InSbTe3, sheet, two layers, turned 180°, Te over a deeper Te
functional: PBE+D3(BJ)
a-axis length: 4.257 angstrom
mean NN distance: 2.979 angstrom
vertical distance between the top and bottom atoms: 17.03 angstrom
interlayer separation d (center to center): 9.913 angstrom

Ge2STe [Cm]
functional: PBEsol
a-axis length: 7.091 angstrom
b-axis length: 3.976 angstrom
c-axis length: 6.796 angstrom
mass density: 5.600 g cm⁻³
mean NN distance: 2.599 angstrom
∠(a, c) of the conventional cell: 109.3 deg

GeSSe, 2D form, 2L, θ = 180°, Se atop Se
functional: PBE+D3(BJ)
a-axis length: 3.512 angstrom
mean NN distance: 2.481 angstrom
vertical distance between the top and bottom atoms: 8.692 angstrom
interlayer separation d (center to center): 5.787 angstrom

Cr2Se2Te, 2D form, 180°-twisted bilayer, Te-on-Se stacking
functional: rev-vdW-DF2
a-axis length: 3.659 angstrom
mean NN distance: 2.579 angstrom
vertical distance between the top and bottom atoms: 16.03 angstrom
interlayer separation d (center to center): 9.923 angstrom

SnPbF2I2 [#99]
functional: rev-vdW-DF2
a-axis length: 4.179 angstrom
c-axis length: 8.962 angstrom
mass density: 6.554 g cm⁻³
mean NN distance: 2.802 angstrom
mean separation ⟨d⟩ between lead and its 4 closest neighbors: 2.568 angstrom

niobium diselenide, 2D form, bilayer, one layer rotated by 180°, Se at the hollow site
functional: PBE+D3(BJ)
a-axis length: 3.422 angstrom
mean NN distance: 2.592 angstrom
vertical distance between the top and bottom atoms: 9.495 angstrom
interlayer separation d (center to center): 6.119 angstrom

SnSSe, 2D form, 2L, θ = 180°, Se atop Se
functional: r2SCAN+D3(BJ)
a-axis length: 3.741 angstrom
mean NN distance: 2.627 angstrom
vertical distance between the top and bottom atoms: 9.133 angstrom
interlayer separation d (center to center): 6.094 angstrom

ZrSSe, 2D form, 180°-twisted bilayer, Se-on-Zr stacking
functional: PBE+D3(BJ)
a-axis length: 3.692 angstrom
mean NN distance: 2.598 angstrom
vertical distance between the top and bottom atoms: 9.034 angstrom
interlayer separation d (center to center): 5.987 angstrom

GaInSeTe, 2D form, bilayer, one layer rotated by 180°, Te at the hollow site
functional: PBE+D3(BJ)
a-axis length: 4.062 angstrom
mean NN distance: 2.649 angstrom
vertical distance between the top and bottom atoms: 13.42 angstrom
interlayer separation d (center to center): 8.231 angstrom

molybdenum ditelluride, 2D form, 2L, θ = 180°, Te atop Te
functional: rev-vdW-DF2
a-axis length: 3.545 angstrom
mean NN distance: 2.736 angstrom
vertical distance between the top and bottom atoms: 11.44 angstrom
interlayer separation d (center to center): 7.806 angstrom

NbTaN2 [#187]
functional: LDA
a-axis length: 2.913 angstrom
c-axis length: 5.695 angstrom
mass density: 11.98 g cm⁻³
mean NN distance: 2.200 angstrom
mean separation ⟨d⟩ between tantalum and its 6 closest neighbors: 2.197 angstrom

cadmium chloride, 2D form, 180°-twisted bilayer, Cl-on-Cd stacking
functional: r2SCAN+D3(BJ)
a-axis length: 3.831 angstrom
mean NN distance: 2.643 angstrom
vertical distance between the top and bottom atoms: 8.786 angstrom
interlayer separation d (center to center): 5.887 angstrom